Calculated properties

Task: estimate the r²SCAN result for the (111) surface of Ti$_2$TaO$_2$N (#38).
Answer: surface formation energy 2.08 J m⁻²

Task: estimate the r²SCAN result for the (210) surface of Mg$_3$Sc(AsO$_4$)(SO$_4$)$_3$ (#115).
Answer: surface formation energy 0.61 J m⁻²

Task: estimate the r²SCAN result for the (101) surface of Cs$_3$ZnBr$_5$ (#140).
Answer: surface formation energy 0.16 J m⁻²

Q: What does r2SCAN+rVV10 give for the (11-26) surface of TiBe3 (R-3m)?
A: The surface formation energy is 2.80 J m⁻².

Q: What does r²SCAN give for the (100) surface of Ga$_9$Ge$_2$SiBiAs$_5$ (#8)?
A: The surface formation energy is 0.53 J m⁻².

Task: estimate the r²SCAN result for the (100) surface of ZnBeSe$_2$ (#6).
Answer: surface formation energy 0.39 J m⁻²

Task: estimate the r²SCAN result for the (0001) surface of Rb$_3$GdSc$_2$O$_6$ (#193).
Answer: surface formation energy 0.55 J m⁻²

Q: What does r2SCAN+rVV10 give for the (10$\bar{1}$) surface of Cs$_4$CdSb$_4$As$_{10}$ (#5)?
A: The surface formation energy is 0.19 J m⁻².

Task: estimate the r²SCAN result for the (101) surface of Na$_2$TlVO$_4$ (#121) (same facet, different termination).
Answer: surface formation energy 0.33 J m⁻²

Q: What does r²SCAN give for the (10$\bar{2}$) surface of Ag$_{13}$Zn$_2$ (#2)?
A: The surface formation energy is 0.96 J m⁻².

Task: estimate the r²SCAN result for the (001) surface of CsCuS$_4$ (#19).
Answer: surface formation energy 0.15 J m⁻²

Q: What does r2SCAN+rVV10 give for the (01$\bar{1}$2) surface of CaMgSnTe$_3$ (#156)?
A: The surface formation energy is 0.38 J m⁻².